Calculated properties

With r²SCAN, we obtain for C on the Si sublattice at the Σ5 (210)[001] symmetric tilt GB of NiSi2 with the fluorite structure (solute at the Si site with the most free volume, 1 atom per 1.30 nm²) (remark: not checked against measurements) a segregation energy from its most stable form, off the lattice sites beside an empty Si site, in bulk NiSi2 (negative if bound) of -1.95 eV.

Calculations on a single additional P atom in NiSi in #62 (in a Si site, the original Si pushed off it) with r2SCAN + defect scattering theory (remark: not checked against measurements; less reliable, as a host atom has left its site; another form has nearly the same energy) yield an orientationally averaged specific residual resistivity (dilute limit) of 32.4 μΩ cm per at.%, an a-axis residual resistivity per atomic percent in the dilute limit of 23.6 μΩ cm per at.%, a specific residual resistivity along the b axis (dilute limit) of 31.9 μΩ cm per at.% and a Δρ0,c per at.% in the dilute limit of 41.8 μΩ cm per at.%.

With r2SCAN on r2SCAN+rVV10 geometries, we obtain for a C atom (bonded to 3 H and N; C-N 1.45 Å) of intact adsorbed Zr(NMe2)4 on hydroxylated monoclinic ZrO2(-111), with 4.5 bridging OH per nm² (coverage 0.75 per nm²) (remark: a bond of the surface opens) an initial-state Bader charge of C (no core hole) of 0.36 e, a net Bader charge of the core-ionized carbon atom, core-hole charge included of -0.74 e and an increase in the adsorbate's Bader electron population with the core hole (an overestimate of the charge transfer) of 0.18.

With PBEsol on rescaled r2SCAN geometries, we obtain for an excess fluorine atom in a-Cu50Ta50 (in one cell, at the highest saddle of the easiest endless path, with nearby atoms Cu 2.05, Ta 2.06, Cu 2.38 Å away, without zero-point energy) (remark: not checked against measurements; for H in metallic glasses such barriers are mostly above the measured ones; a learned potential made the glass) an Ea,perm (per atom, vs. F2 gas) of -0.81 eV and a diffusion activation energy ED of 1.22 eV.

Calculations on the etch step (*Si)(*SiH)2Si(OCH3) + HF(g) → (*Si)(*SiH)SiF(OCH3) + *SiH2 (HF breaking the Si-Si chain bond) on H/Si(110) at a coverage of one H on every top-layer Si atom (simulation box with 1.25 nm² in-plane area) with transition-state theory on HSE06-D3(BJ)//r2SCAN+rVV10 (remark: r2SCAN+rVV10 missed its lab check on barriers) yield a log base 10 of the number of barrier crossings per second per open site from the gas at 25 °C and 1 Torr of -24.2, a log base 10 of the number of barrier crossings per second per open site from the gas at 250 °C and 1 Torr of -12.7, a log base 10 of the number of barrier crossings per second per open site from the gas at 600 °C and 1 Torr of -6.4, a decadic logarithm of the barrier-crossing rate constant in s⁻¹ from the adsorbed state at 25 °C of -18.9, a decadic logarithm of the barrier-crossing rate constant in s⁻¹ from the adsorbed state at 250 °C of -5.4 and a decadic logarithm of the barrier-crossing rate constant in s⁻¹ from the adsorbed state at 600 °C of 1.8.

Calculations on a C atom (bonded to O and Co; one of 2 alike) of intact adsorbed CoCp(CO)2 on clean GaAs(110) surface (surface concentration Γ = 0.74 nm⁻²) with r2SCAN ΔSCF on r2SCAN+rVV10 geometries (remark: not checked against measurements; less sure, as electrons probably drifted into a level that the hole pulls down) yield a core-level C 1s binding-energy shift (relative to C bonded to O and Co in gaseous CoCp(CO)2) of -0.36 eV and a final-state (screening) part of the C 1s shift (relative to C bonded to O and Co in gaseous CoCp(CO)2) of -1.78 eV.

Calculations on an O vacancy with 2 Al substituting for 2 neighboring Hf near the a-HfO2/a-SiO2 interface (1.2 Å from interface 1 on the amorphous HfO2 side) with r²SCAN (remark: one site in one model; one charge is only metastable; the glass itself may hold the carrier; a nearby site is lower; a lower state of another sort isn't counted; includes a wider rearrangement of the stack; the same calculation in HSE06 missed its lab check) yield a thermodynamic charge-state transition energy (0/-1) measured from the valence band top of amorphous HfO2 of 5.39 eV and a thermodynamic charge-state transition energy (0/-2) measured from the valence band top of amorphous HfO2 of 4.68 eV.

Calculations on a single Co adatom on Ru(0001) with Mg in a quarter of its top layer with transition-state theory on PBEsol (remark: not checked against measurements; the added element's arrangement is assumed; the prefactor is assumed, and may be tenfold off) yield a rate per path of the adatom exchange mechanism with a surface-layer atom at 25 °C of 1.6e-17 s⁻¹, a rate per path of the adatom exchange mechanism with a surface-layer atom at 100 °C of 1.4e-11 s⁻¹, a rate per path of the adatom exchange mechanism with a surface-layer atom at 250 °C of 8.1e-05 s⁻¹ and a rate per path of the adatom exchange mechanism with a surface-layer atom at 400 °C of 0.45 s⁻¹.

With r2SCAN+rVV10 with HSE06 band edges, we obtain for a C-for-Se substitution (C_Se) in antimonselite (Sb2Se3) (Wyckoff position 4c, coordinated by 3 Sb at an average distance of 2.87 Å, most favourable growth conditions, Δμ_C = 0 eV and Δμ_Se = -0.48 eV relative to the elemental phases) (remark: not checked against measurements) a formation energy at the VBM for charge state -2 of 5.08 eV and a defect formation energy with EF halfway between the VBM and CBM of 3.67 eV.

Calculations on an Au-for-Pb substitution (Au_Pb) in tetragonal TiPbO3 with DD-RSH-CAM (remark: spin-orbit coupling matters here, and is left out; less sure for a partly filled d or f shell; this method missed its lab check) yield an E(−/+) - E_VBM of 1.40 eV and an E_CBM - E(−/+) of 2.46 eV.

With HSE06, we obtain for an Y-for-Zr substitution complexed with an Y-for-Zr substitution (Y_Zr–Y_Zr) in ordered Hf0.5Zr0.5O2 in #7 (ordered alloy, lowest-energy configuration for each charge state) (remark: the pair may not be bound; its two charges lie on unlike sites or axes; not checked against measurements) an ε(0/-2) − E_VBM at ΔV/V = -1.5% (hydrostatic) of 1.022 eV, an ε(0/-2) − E_VBM at ΔV/V = +1.5% (hydrostatic) of 1.075 eV, an ε(0/-2) − E_VBM at -2% biaxial (001) strain of 1.009 eV, an ε(0/-2) − E_VBM at +2% biaxial (001) strain of 1.091 eV, a defect level E(0/-2) − Ev, uniaxially stressed along [100] to -1% strain of 1.057 eV and a defect level E(0/-2) − Ev, uniaxially stressed along [100] to +1% strain of 1.040 eV.

With r2SCAN with HSE06 band edges, we obtain for an Ir-for-Al substitution (Ir_Al) in ordered In0.5Al0.5P in #115 (remark: spin-orbit coupling matters here, and is left out; less sure for a partly filled d or f shell; a lower state may be missing) an E(0/+) - E_VBM of 0.74 eV, an E_CBM - E(0/+) of 1.53 eV, an E(−/0) - E_VBM of 1.32 eV and an E_CBM - E(−/0) of 0.95 eV.

Calculations on Ce-doped In2O3 (Ia-3, 9.5×10²⁰ cm⁻³, 3.12% of In sites substituted) (charge-neutral periodic doping, site bonded to 6 oxygen atoms, cell fixed to the undoped r2SCAN lattice, dopant site symmetry 2, no spin-orbit interaction) with TASK on r2SCAN geometries (remark: not checked against measurements; another form is close in energy, and other methods may prefer it; dopant states pin the Fermi level, so the carrier count is an estimate) yield a Fermi energy EF above the conduction-band minimum (CBM) of 0.581 eV.

Calculations on aqueous H2O2 oxidation of Si–H in Si(SiH3)2(OH)-H with NH3 present, a cluster model of Si (stepwise oxidation by 1 molar preassociated etchant with 3 added explicit waters) with ωB97M-V/C-PCM//B3LYP-D4 (remark: this method missed its lab check) yield an effective activation Gibbs energy at 25 °C (maximum rise above the lowest preceding minimum, reactants included) of 104.1 kJ mol⁻¹ and a log10 of the Eyring rate constant per bond (s⁻¹) at 25 °C and 1 M preassociated etchant of -5.4.

Calculations on a NiAl(001)/BaTiO3(001)/NiAl(001) capacitor (P4mm film, Ni-terminated electrodes) under short-circuit boundary conditions (abrupt interfaces, CsCl-type NiAl strained to match a single-domain, BaO-terminated film of 17 cation planes) with PBEsol in Quantum ESPRESSO on r2SCAN+rVV10 geometries (remark: not checked against measurements) yield an out-of-plane internal field E_int in the film (positive if parallel to the polarization) of -0.5 MV/cm.

Calculations on a free-standing (111) slab of nonpolar orthorhombic (Pbcn) HfO2 with 5 cation layers (Miller indices referred to a 4.9 × 5.7 × 5.2 Å cell, under -1.5% biaxial strain, clean surfaces) with r2SCAN+rVV10 (remark: this method missed its lab check; it may have no barrier to the lower form; only metastable) yield a percent change in the distance between cation planes 1 and 2 with respect to the bulk (counting from the side with the higher vacuum level) of 4.4 %, a percent change in the distance between cation planes 2 and 3 with respect to the bulk (counting from the side with the higher vacuum level) of -1.2 %, a percent change in the distance between cation planes 3 and 4 with respect to the bulk (counting from the side with the higher vacuum level) of -3.8 % and a percent change in the distance between cation planes 4 and 5 with respect to the bulk (counting from the side with the higher vacuum level) of -6.9 %.

Calculations on SiH2CH3 adsorbed on Ru/Si-terminated CsCl-type RuSi(110) precovered with 3.1 PF3 per nm² (slab area 0.97 × 10⁻¹⁴ cm² per cell) with rev-vdW-DF2 yield a minimum adsorbate–surface Si–Ru distance of 2.41 Å, a minimum Si(ads)-Si(surf) bond distance of 2.90 Å, a minimum adsorbate–surface H–Ru distance of 1.76 Å, an adsorbate C–H bond length of 1.10 Å, an adsorbate C–Si bond length of 1.88 Å and a longest Si–H bond in the adsorbed species of 1.69 Å.

With HSE06, we obtain for a Li interstitial defect complexed with a Fe-for-Ga substitution (Li_i–Fe_Ga) in wurtzite GaN in #186 (charge 0, spin 2, about Cs symmetry, nucleus: Ga with 4 N at 1.92 to 2.00 Å and 1 Li at 2.36 Å, 3.39 Å from the atom with the most spin, mean of 2 alike) (remark: the isotropic part lacks core polarization) an isotropic hyperfine parameter a(⁶⁹Ga) of 5.45 MHz and a ⁶⁹Ga anisotropic hyperfine parameter b (A∥ = a + 2b) of 0.55 MHz.

Calculations on an O atom (bonded to H and C, and to Al of the surface; donating an H bond to O) of intact adsorbed EtOH on bare α-Al2O3(1-102) (coverage 0.82 per nm²) with r2SCAN ΔSCF on r2SCAN+rVV10 geometries (remark: not checked against measurements) yield an O 1s binding energy shift referenced to O bonded to H and C in gaseous ethanol of -0.13 eV, an initial-state part of the O 1s shift (relative to O bonded to H and C in gaseous EtOH) of 1.53 eV and a final-state (screening) part of the O 1s shift (relative to O bonded to H and C in gaseous EtOH) of -1.66 eV.

Calculations on an O atom (bonded to H and C; donating an H bond to O) of intact adsorbed hexafluoroacetylacetone (enol) on fluorinated wurtzite ZnO(10-10) (F coverage 11.9 nm⁻²) (surface concentration Γ = 0.75 nm⁻²) with PBEsol ΔSCF on r2SCAN+rVV10 geometries (remark: its lab check passed, but had no case like this; the surface is metastable, as it has a lower form; at best metastable, as a reacted form is lower; a bond of the surface opens; less sure, as electrons probably drifted into a level that the hole pulls down) yield a BE(O 1s) relative to E_vac of the surface prior to adsorption (single-line experimental calibration) of 540.66 eV and a ΔBE(O 1s) vs. the substrate peak of 3.47 eV.

Calculations on rs-ZnO with 16.7 cation% Ca (σ = 0, single SQS configuration, Zn40Ca8O48) with r²SCAN (remark: not checked against measurements) yield a unit-cell edge length a of 4.359 Å.

With LAK with a full core hole on r2SCAN geometries, we obtain for an O atom (neighbours Ga at 1.87 Å (which has 4 O), Ga at 1.90 Å (5 O), Zn at 1.96 Å (4 O)) in amorphous Ga-Zn mixed oxide with a molar Ga-to-Zn ratio of 1:1 (defect-free quenched configuration #2, spectral broadening 1 eV, measured ZnO peak used as the energy calibration standard) (remark: such values missed their lab check; a learned potential made the glass) an O K-edge absorption onset at a cross section of 0.25 Mb of 532.17 eV, an O K-edge XAS centroid (528–548 eV) of 539.24 eV, a 1st peak energy in O K-XANES (of 3 peaks) of 534.4 eV, an O K-edge XAS peak position (peak 2 of 3) of 541.9 eV and an energy of the 3rd of 3 absorption maxima at the oxygen K edge of 544.1 eV.

With G0W0@ωB97X-D3(BJ)//ωB97X-D3(BJ), we obtain for gaseous MoOCl(OtBu) (name: (tert-butoxo)chlorooxomolybdenum) (remark: not checked against measurements) an ionisation energy of occupied level 7, counted from the highest, degenerate levels grouped of 11.5 eV, an ionisation energy of occupied level 8, counted from the highest, degenerate levels grouped of 12.2 eV, an ionisation energy of occupied level 9, counted from the highest, degenerate levels grouped of 12.3 eV, an ionisation energy of occupied level 10, counted from the highest, degenerate levels grouped of 13.0 eV, an ionisation energy of occupied level 11, counted from the highest, degenerate levels grouped of 13.1 eV and an ionisation energy of occupied level 12, counted from the highest, degenerate levels grouped of 13.4 eV.

Calculations on the first intermediate in the aqueous cleavage of the Si-O bond of SiF3-OGa(OH)2(H2O) (a cluster model of a silicate of Ga) by HF2⁻ (3 further explicit waters, etchant at 1 mol/L, associative path; at this point: adduct) with ωB97M-V/SMD//B3LYP-D4 yield a Wiberg bond order between the central Si and the leaving O of 0.77, a partial charge on the central Si from IAO population analysis of 2.03 e and an IAO-derived partial atomic charge on the O being displaced of -1.02 e.